Computed values

transition-state theory on HSE06-D3(BJ)//r²SCAN+rVV10 gives bis(acetylacetonato)dicarbonylruthenium adsorbed on model SiOCH: methylated a-SiO2, 2.8 Si-CH3 nm⁻², 1.4 OH nm⁻² (1.45 nm² cell, gas at 10 Pa) (remark: not checked against measurements; one patch of a glass that a learned potential made; the slab may have a lower form) a log10 of the equilibrium fractional coverage by the intact molecule, ignoring reactions (250 °C) of -5.3.